Computed values

Crystal, Space group, Theory, Result, measured
BiRb3Se3, "P213, cubic", r²SCAN+rVV10, density 4.55 g/cm3; formation energy with respect to competing phases -55 meV/atom; cohesive energy 3.00 eV atom⁻¹, -
Co3Cs5O8, "C2, monoclinic", r²SCAN+U, density 4.70 g/cm3; formation energy with respect to competing phases 90 meV/atom, -
potassium aluminate, "Fd-3m, cubic", r2SCAN, density 2.56 g/cm3; formation energy with respect to competing phases 79 meV/atom; cohesive energy 5.26 eV atom⁻¹, -
Suzuki-type FeNa6Cl8, -, r²SCAN+U, density 2.29 g/cm3; formation energy with respect to competing phases -3 meV/atom, -
TiNa6I8, "Fm-3m, cubic", r2SCAN, density 3.78 g/cm3; formation energy with respect to competing phases 10 meV/atom; cohesive energy 2.78 eV atom⁻¹, -
Fe2ScSi2, "Pbcm, orthorhombic", PBE, density 5.37 g/cm3; formation energy with respect to competing phases -69 meV/atom; cohesive energy 5.31 eV atom⁻¹, -
Bi2CdK4, "R-3m, rhombohedral", r²SCAN+rVV10, density 3.55 g/cm3; formation energy with respect to competing phases 17 meV/atom; cohesive energy 1.90 eV atom⁻¹, -
MoCr3Co2S8, "R-3m, rhombohedral", r2SCAN, density 4.19 g/cm3; formation energy with respect to competing phases 59 meV/atom; cohesive energy 4.37 eV atom⁻¹, -
pentasodium aluminate, "Pmmn, orthorhombic", PBE, density 2.42 g/cm3; formation energy with respect to competing phases -3 meV/atom; cohesive energy 3.92 eV atom⁻¹, -
LaKSiSe4, "P21, monoclinic", r2SCAN, density 4.15 g/cm3; cohesive energy 4.30 eV atom⁻¹, -
barium hexafluorogermanate, "R-3m, rhombohedral", r2SCAN, density 4.86 g/cm3; cohesive energy 4.77 eV atom⁻¹, density 4.56 g/cm³
NbRaO3, "Pm-3m, cubic", r2SCAN, density 8.56 g/cm3; cohesive energy 6.30 eV atom⁻¹; Fermi-level density of states 0.26 per eV per atom, -
Al2ZnNi5, "Pmm2, orthorhombic", r2SCAN, density 7.57 g/cm3; formation energy with respect to competing phases 41 meV/atom; cohesive energy 4.40 eV atom⁻¹; Fermi-level density of states 0.53 per eV per atom, -
Rh2DySi2, "I4/mmm, tetragonal", PBE, density 8.58 g/cm3; formation energy with respect to competing phases -90 meV/atom; Fermi-level density of states 0.47 per eV per atom, -
HgTl4SeS2, "Cc, monoclinic", r²SCAN+rVV10, density 8.81 g/cm3; formation energy with respect to competing phases 46 meV/atom; cohesive energy 2.71 eV atom⁻¹, -
RbMgSb, P4/nmm, PBE, density 3.68 g/cm3; cohesive energy 2.24 eV atom⁻¹, -
SnLu3Li3Ge2, "P-62m, hexagonal", r2SCAN, density 7.53 g/cm3; formation energy with respect to competing phases -13 meV/atom; cohesive energy 3.94 eV atom⁻¹; Fermi-level density of states 0.09 per eV per atom, -
Mo2VSc2C5, "P63/mmc, hexagonal", r2SCAN, density 6.09 g/cm3; cohesive energy 6.64 eV atom⁻¹; Fermi-level density of states 0.33 per eV per atom, -
Ga2Co3Nb2, "R3m, rhombohedral", r2SCAN, density 8.51 g/cm3; formation energy with respect to competing phases 65 meV/atom; cohesive energy 4.97 eV atom⁻¹; Fermi-level density of states 0.48 per eV per atom, -
AlB2-type magnesium diboride, -, r2SCAN, density 2.66 g/cm3; formation energy with respect to competing phases -29 meV/atom; cohesive energy 4.88 eV atom⁻¹; Fermi-level density of states 0.22 per eV per atom, "density 2.63 g/cm³ (hexagonal, theoretical density), cohesive energy 323.3 kcal/mol, or 4.673 eV per atom (derived from formation enthalpy at 298 K)"
TiNbO4, I41md, r²SCAN+U, density 4.97 g/cm3; formation energy with respect to competing phases -11 meV/atom, -
PdAg6Cl8, "Fm-3m, cubic", r2SCAN, density 5.11 g/cm3; cohesive energy 2.74 eV atom⁻¹, -
CuScGe, "P63mc, hexagonal", r2SCAN, density 6.15 g/cm3; formation energy with respect to competing phases -66 meV/atom; cohesive energy 4.64 eV atom⁻¹; Fermi-level density of states 0.12 per eV per atom, -
LiNi2MnO4, P2/c, r²SCAN+U, density 5.60 g/cm3; formation energy with respect to competing phases 57 meV/atom, -
MnCrB8, "P2/m, monoclinic", r2SCAN, density 4.43 g/cm3; formation energy with respect to competing phases 0 meV/atom; cohesive energy 5.88 eV atom⁻¹; Fermi-level density of states 0.09 per eV per atom, -
Mn2N, P4/nmm, r2SCAN, density 6.11 g/cm3; cohesive energy 4.24 eV atom⁻¹; Fermi-level density of states 0.304 per eV per atom, Mn2N (phase not stated): density 6.572 g/cm³ (X-ray density)
MnLiOCl, "C2/m, monoclinic", r2SCAN, density 3.53 g/cm3; cohesive energy 4.07 eV atom⁻¹, -
zircon-type LuVO4, I41/amd, r²SCAN+rVV10, density 6.35 g/cm3; formation energy with respect to competing phases -204 meV/atom; cohesive energy 6.78 eV atom⁻¹, density 6.23 g/cm³ (zircon type)
ZnF2, I-42d, r²SCAN+U, density 2.44 g/cm3, "ZnF2 (tetragonal, P42/mnm): density 4.9 g/cm³"
ordered W0.5Mo0.5O3, "Pc, monoclinic", r2SCAN, density 5.85 g/cm3; formation energy with respect to competing phases 8 meV/atom; cohesive energy 6.01 eV atom⁻¹, -
disilicon dinitride oxide, "C2/c, monoclinic", r²SCAN+rVV10, density 2.65 g/cm3; formation energy with respect to competing phases 92 meV/atom, "Si2ON2 (sinoite, Cmc21): density 2.84 g/cm³"
CdLi2Si, "F-43m, cubic", r2SCAN, density 4.02 g/cm3; formation energy with respect to competing phases 15 meV/atom; cohesive energy 2.45 eV atom⁻¹, -